Calculated properties

Crystal & Symmetry & System & Theory & Result \\
\hline
tetragonal intermetallic Sc3MgAg4 & No. 123 & - & r2SCAN meta-GGA & mass density 6.28 g/cc; decomposition energy (negative if stable) 12 meV atom⁻¹; cohesive energy 3.41 eV atom⁻¹; electronic DOS g(EF) 0.66 per eV per atom \\
rhombohedral intermetallic CoGa4 & No. 166 & - & r²SCAN+rVV10 & volume per atom 16.3 Å³ per atom \\
tetragonal lithium strontium tin telluride (Li2SrSnTe4) & No. 121 & (001) surface & r²SCAN+rVV10 & surface energy σ 0.44 J m⁻² \\
monoclinic In15 Ni1 P8 Sb8 & No. 5 & - & r²SCAN+rVV10 & magnetic moment 0.00 μB/atom \\